First-principles data

Calculations on the V_Al–I complex in copper dialuminide in #140 (I with 4 Cu and 11 Al neighbors) with DFT-r2SCAN (remark: not checked against measurements; the small cell strains the interstitial, raising its energy) yield a vacancy trapping energy of interstitial iodine neglecting zero-point energy (positive when trapping is favorable) of 3.15 eV and an interstitial I–vacancy binding energy including zero-point energy (positive = attractive) of 3.16 eV.

With transition-state theory on rev-vdW-DF2//r2SCAN+rVV10, we obtain for the reaction O-H* + MoF6 → O-MoF5* + HF on (0001) surface of β-Si₃N₄ with 6.0 OH and 6.0 NH groups per square nanometre (1.50 nm² supercell, gas pressure 10 Pa) (remark: this method missed its lab check on sticking probabilities; the slab has a lower form) a log10 kr (reverse reaction, kr in s⁻¹) at 250 °C of 5.0 and a log10 of the probability of reaction per gas-surface collision at 250 °C of -9.8.

Calculations on the N-B pair (N_C–B_C) in 4H-silicon carbide (4H polytype, charge +1, spin 1/2, on the hexagonal site of C and the quasi-cubic site of C, about C1 symmetry, nucleus: C with 4 Si at 1.88 to 1.93 Å, 3.06 Å from the atom with the most spin) with r2SCAN on HSE06 geometries (remark: in a test radical the isotropic part was over 25% off the all-electron value) yield a ¹³C Fermi contact term a of 22.1 MHz and a b(¹³C) (where A∥ = a + 2b) of 10.3 MHz.

Calculations on HfCl4 adsorbed on a full inhibitor layer of hexanethiol (bound by HexSH → C6H13S* + ½ H2; 6.1 per nm²) on clean Cu(111) surface (1.48 nm² supercell, gas pressure 10 Pa) with transition-state theory on r2SCAN+rVV10 (remark: not checked against measurements; with estimated vibrations) yield a common logarithm of the fraction of sites occupied by the intact molecule at equilibrium at 250 °C, disregarding reactions of -10.6.

With DFT-PBEsol, we obtain for interstitial B at the Σ7 (321)[-111] symmetric tilt grain boundary in CsCl-type RuAl (solute coverage 1.0 atoms/nm²) (remark: not checked against measurements) a segregation energy from the same sort of site in bulk RuAl (negative if bound) at the most stable site of -1.49 eV.

Calculations on the homogeneous gas reaction WO₂Cl₂ + SiH₄ → WH(O)(SiH₃O)Cl₂ (addition route) with transition-state theory with Eckart tunneling on ωB97M-V//ωB97X-D3(BJ) (remark: not checked against measurements; may be far slower at low pressure) yield a high-pressure-limit log₁₀(reaction efficiency per collision) at 100 °C of -13.6, a high-pressure-limit log₁₀(reaction efficiency per collision) at 200 °C of -11.6, a high-pressure-limit log₁₀(reaction efficiency per collision) at 300 °C of -10.3 and a high-pressure-limit log₁₀(reaction efficiency per collision) at 400 °C of -9.3.

With harmonic transition-state theory on r2SCAN+rVV10//rev-vdW-DF2, we obtain for the reaction Ti(N(CH3)2)3(Cp)* → Ti(CH3NCH2)(N(CH3)2)2(Cp)* + H* on Si-terminated C54-TiSi2(111) (remark: the same calculation in rev-vdW-DF2 missed its lab check on barriers; the barrier may be too low, as DFT didn't follow the whole path) a log₁₀ of the forward rate constant kf (s⁻¹) at 200 °C of 2.2, a log₁₀ of the forward rate constant kf (s⁻¹) at 300 °C of 4.0, a log₁₀ of the forward rate constant kf (s⁻¹) at 400 °C of 5.3, a log10 of the reverse rate constant in s⁻¹ at 300 °C, per site at unit coverages of 5.5 and a log10 of the reaction probability per incident gas molecule at 300 °C of -5.3.

With transition-state theory on r2SCAN+rVV10, we obtain for one triplet O2 molecule in amorphous hydrogenated silicon carbonitride (a-SiCN:H) containing 39 at.% hydrogen (Si₃₆N₂₂C₂₈H₅₄ model) (one cell's bottleneck, ring composition 13 Si, 10 C, 3 N, center 1.84 Å from the nearest unperturbed host atom, shortest guest–host distance 2.18 Å (O–H)) (remark: not checked against measurements; the glass is a bond-switching model; the search can miss sites where the gas takes an electron or reacts; uncertain by an order of magnitude or more; a real film may be far more permeable) a log10(P in mol/m/s/Pa) for the given cell, dilute-gas regime, 25 °C of -20.0, a log10(P in mol/m/s/Pa) for the given cell, dilute-gas regime, 200 °C of -18.1 and a log10(P in mol/m/s/Pa) for the given cell, dilute-gas regime, 400 °C of -17.1.